Computed values

crystal & symmetry & theory & E_hull [meV atom⁻¹] & cohesive energy (E_coh) [eV per atom] & ρ [g/cm3] \\
\hline
Cr2AlNa3Se6 & C2/m, No. 12 & r²SCAN & 15 & 3.54 & 4.49 \\